Computed values

| Compound | Symmetry | System | Method | Remark | Result |
|---|---|---|---|---|---|
| reaction Ru(acac)2(CO)2* → Ru(CH3C(O)CC(CH3)O)(acac)(CO)2* + H* on Al-terminated RuAl(100) precovered with 14.9 Al per nm² | - | 1.61 nm² cell, acac: acetylacetonate | rev-vdW-DF2 | this method missed its lab check on clean surfaces' barriers; the program warned about an electronic state; an adsorbed state may be short-lived; the layer is metastable | forward activation barrier from the adsorbed reactant 1.57 eV |
| zinc-blende GaAs | F-43m | O on As's site next to Sn on Ga's site, in its lowest form at each charge | DD-r²SCAN | - | P_min (q = 0), lowest principal value of the elastic dipole tensor P_ij (P > 0 for expansion) -10.2 eV; middle principal value of the elastic dipole tensor P_ij at q = 0 (positive = expands the crystal) -10.2 eV; largest principal value of the elastic dipole tensor in charge state 0 (positive for lattice expansion) 5.4 eV |
| reaction SiH3N(CH3)2* → N(CH3)2* + SiH3* on Co/Si-terminated CoSi(100) precovered with 3.2 Me-amd per nm² | - | 1.56 nm² cell, Me-amd: N,N'-dimethylacetamidinate | r²SCAN+rVV10//rev-vdW-DF2 | the same calculation in rev-vdW-DF2 missed its lab check on clean surfaces' barriers; the layer has a lower arrangement that the search missed; the energy of spin polarization is rev-vdW-DF2's; only an estimate, as no saddle converged; the slab's lower magnetic state isn't used | transition-state level on the energy profile, with the gas-phase reactant as zero 1.22 eV |
| a-InGaZnO (In:Ga:Zn = 1:1:2) | - | O atom (bonded to 2 In and 1 Zn; 3.92 Å from the defect) at interstitial H (charge -1; as a hydroxyl; nearest metals Zn at 2.5 Å, Zn at 2.5 Å, Zn at 2.7 Å, Ga at 2.8 Å and In at 3.1 Å) | LAK on r²SCAN geometries | such values missed their lab check; a learned potential made the glass; it may ionize in a larger cell; metals trap two of the electrons, and in HSE06 such forms are almost never as stable as charge +1; includes a lasting rearrangement of the glass | ¹⁷O quadrupolar coupling constant C_Q 3.46 MHz |
| clean AlN(10-10) surface | - | etch step NF3(g) → 3 F (each on 1 Al) + N (on 1 Al and 1 N), with the surface's Al-N formed, and Al-N, Al-N and Al-N parted (NF3 breaking its N-F bond), A_cell = 0.93 nm² | HSE06-D3(BJ)//r²SCAN+rVV10 | not checked against measurements; crowded by its periodic images | adsorption energy ΔE_ads of the unreacted species (more negative = more strongly bound) -0.47 eV; product energy minus the sum of the isolated reactant energies -10.34 eV |
| barium-doped ZrO2, antipolar orthorhombic phase (Pbca), 6.25% of cation sites doped, 3.12% of oxygen sites vacant as compensation | - | in-plane cell vectors of the polar phase's (001) plane scaled by +2% biaxial strain, own orientation of lowest energy, one special quasi-random Zr30Ba2O62 cell | HSE06 on r²SCAN+rVV10 geometries | not checked against measurements | computed band gap (counting any defect levels) 5.30 eV |
| an adatom of Pd on free-standing monolayer 1T-PtS2 | - | - | rev-vdW-DF2 | - | equilibrium charge state at midgap 0.00 e |
| MgAl2O4 spinel | - | point defect Pd_Mg | r²SCAN with HSE06 band edges | such peaks were too low in GaN | photoluminescence peak energy for radiative recombination of a valence-band hole with the defect in charge state -1 3.31 eV |
| alpha-Al2O3 | - | point defect Ag_i, charge +2, spin 1/2, about Ci symmetry, nucleus: Ag with 6 O at 2.07 to 2.18 Å and 2 Al at 2.30 Å, part of the defect and with the most spin | r²SCAN on HSE06 geometries | - | atomic spin population (Voronoi partitioning) 0.429 electrons |
| La2Si2O7 in non-crystalline form | - | one N2 molecule, TS geometry at one supercell's bottleneck, centred 1.9 Å from the nearest atom of the empty host, with a closest N–O contact of 2.39 Å | r²SCAN+rVV10 | a learned potential made the glass; bonds of the glass change; what the saddle joins is unconfirmed; a lower path may be missing; the top is approximate, as no saddle converged | highest harmonic frequency from the guest-only partial Hessian 2350 cm^-1; harmonic vibrational frequency of the guest's 2nd highest mode with the glass atoms frozen 370 cm^-1; 3rd highest harmonic vibrational wavenumber of the guest in the rigid glass 360 cm^-1; 4th highest harmonic normal-mode frequency of the gas species with the glass network fixed 340 cm^-1; 5th highest harmonic normal-mode frequency of the gas species with the glass network fixed 300 cm^-1 |
| diamond cubic Si | Fd-3m | In_Si–C_Si complex, charge 0, spin 1/2, about Cs symmetry, nucleus: Si with 4 Si at 2.34 to 2.36 Å, 3.77 Å from the atom with the most spin, mean of 2 alike | PBEsol on HSE06 geometries | the cell is far too small for this state | atomic spin population (Voronoi partitioning) 0.011 electrons |
| interstitially incorporated Ru in amorphous La2Hf2O7 | - | Fermi level in the centre of the gap | PBEsol on r²SCAN geometries | not checked against measurements; a learned potential made the glass | ground-state charge state 0.00 e |
| aqueous etching of the Si–O linkage of the cluster Si(OH)3-OC(O)CH3, a model of deposited SiO2, by HF | - | microsolvated by 3 extra waters, 1 mol/L etchant, associative route | PBE0-D3(BJ)/SMD//B3LYP-D4 | this method missed its lab check | relative Gibbs energy of the pre-reactive complex (25 °C, separated reactants as zero) 11.3 kJ mol⁻¹; ΔG‡(TS1) relative to separated reactants (Si–F formation + 2 H transfers, 25 °C) 40.2 kJ mol⁻¹; Gibbs free energy of the first intermediate (adduct) relative to the separated reactants at 25 °C 12.0 kJ mol⁻¹; Gibbs free energy of the second transition state (H transfer) relative to the separated reactants at 25 °C 5.4 kJ mol⁻¹; ΔG of the second intermediate vs. separated reactants (adduct, 25 °C) 5.0 kJ mol⁻¹; free energy of the product complex with respect to the isolated reactants at 25 °C -28.8 kJ mol⁻¹ |
| wurtzite GaN with Zn on 12.5% of the cation sites and Ge on 12.5% of the cation sites | - | stress-free, one quasi-random Ga36Zn6Ge6N48 cell | HSE06 | not checked against measurements | thickness coupling coefficient kt² 1.3 % |
| NiSi(010) (clean surface, Pnma indexing, b = shortest axis) | - | C atom (bonded to H and 2 C, and to Ni of the surface) of intact adsorbed CoCp2, θ = 0.89 nm⁻² | r²SCAN ΔSCF on r²SCAN+rVV10 geometries | not checked against measurements; the thin slab distorts; the surface is metastable, as it has a lower form; partly dissociated, with a bond stretched by over 18%; a bond of the surface opens | E_B(C 1s) + Φ(adsorbate-free surface) − E_B(C 1s of C bonded to 4 H in gas-phase CH4) -1.94 eV; C 1s binding-energy shift excluding final-state relaxation, with the pre-adsorption surface work function added (reference: C bonded to 4 H in gas-phase CH4) 2.23 eV; final-state (FS) term of the C 1s CLS (ref. C bound to 4 H in CH4 gas, adsorbate-free surface WF added) -4.17 eV |
| clean Mo(110) | - | C atom (bonded to N and 3 C) of intact adsorbed tBuNH2, θ = 0.89 nm⁻² | RPBE ΔSCF on r²SCAN+rVV10 geometries | its lab check passed, but had no case like this | E_B(C 1s) (E_F = 0, calibrated to one experimental line) 286.64 eV |
| α-GaN | - | Cd_Ga–As_N complex, charge 0, spin 1/2, about Cs symmetry, nucleus: Ga with 3 N at 1.92 to 1.94 Å and 1 As at 2.28 Å, 2.28 Å from the atom with the most spin | PBEsol on HSE06 geometries | - | ⁶⁹Ga quadrupole coupling constant 15.2 MHz; atomic spin population (Voronoi partitioning) 0.010 electrons |
| perovskite KTaO3 | - | (110) film at +2% biaxial strain, space group Cmm2 | LDA | not checked against measurements | strain-induced energy change ΔE from the zero-stress state 56.8 meV per formula unit; mean of the two in-plane principal stresses (tension taken as positive) 6.6 GPa |
| C substituting for N near the pseudomorphic Al0.25Ga0.75N/GaN(0001) interface | - | 3.6 Å into the Al0.25Ga0.75N from interface 1, the Ga face, (0001), of GaN against Al0.25Ga0.75N | HSE06 | one site in one model; this method missed its lab check | +1/0 trap level above the GaN valence band edge 0.18 eV; 0/-1 trap level above the GaN valence band edge 0.88 eV |
| interstitial F near the interface of SiO2 on Si(001) (model 2) | - | 1.3 Å into the Si from interface 1, bonded to 2 Si at charge +1, bonded to 1 Si at charge -1 | TASK | one site in one model; includes a wider rearrangement of the stack; its rebonding leaves an atom further out short of a bond; the defect moves or rebonds away from this site; its depth differs with its charge; the same calculation in HSE06 missed its lab check | trap energy E_T − E_V for the +1/-1 transition, referenced to the Si valence band 0.22 eV |
| layered Ruddlesden-Popper perovskite Ca4Ti3O10 | - | (001) film at +2% biaxial strain, space group Pc, the ideal Ruddlesden-Popper cell's axes a ≤ b, single domain at 0 K and fixed strain | PBEsol | the same calculation in r2SCAN+rVV10 missed its lab check; the Ruddlesden-Popper cell can't hold tilts that may lower it; the cell is polar, so this may be a frozen ferroelectric's response | mean static dielectric constant ε_0 61.5; static ε_r perpendicular to the film surface 30.8; static dielectric tensor component ε_aa 76.8; total (electronic + ionic) dielectric constant along b 76.8; static ε_r along c 30.8 |
| GeO2-covered Ge(001) | - | Ge dangling bond (backed by three Ge) (charge 0; spin moment 1 μB; 0.8 Å into the Ge from the interface; nearest its centre are Ge at 0.0 Å, Ge at 2.4 Å and Ge at 2.5 Å) in a stack | PBEsol on HSE06 geometries | atoms' shifts narrowly missed their lab check; one small model of the interface | initial-state Ge 2p XPS shift produced by the defect at a single atomic site 3.8 Å from its center -0.01 eV; initial-state ΔBE(Ge 2p) due to the defect (avg. of 3 atoms, 4.0 Å from defect center) 0.00 eV; initial-state ΔBE(Ge 2p) due to the defect (avg. of 2 atoms, 4.1 Å from defect center) -0.01 eV; initial-state ΔBE(Ge 2p) due to the defect (avg. of 2 atoms, 4.2 Å from defect center) -0.01 eV; initial-state Ge 2p XPS shift produced by the defect at a single atomic site 4.5 Å from its center -0.01 eV |
| Mo2C | Pbcn | (001) surface, ζ-Fe2N-type structure, axes a < c < b, 15.6 Å slab, relaxed in the 1×1 cell, a cut that shares one atomic plane's atoms between the two sides, with C outermost on both sides, for the outermost C atom | r²SCAN | - | z − z_bulk (z along the outward surface normal) -0.17 Å; lateral displacement relative to the bulk-terminated position 2.14 Å; partial charge from Bader analysis -1.11 e; nearest C–Mo separation 1.94 Å |
| C on Si's site near the interface of nitrided SiO2 on the polar faces of 4H-SiC | - | 0.7 Å into the 4H-SiC from interface 1, the Si face, (0001), of 4H-SiC against nitrided SiO2, at a site bonded to 3 C + 1 N | r²SCAN | one site in one model; the same calculation in HSE06 missed its lab check | U_eff (q = 0) 2.36 eV; U_eff (q = -1) 0.30 eV |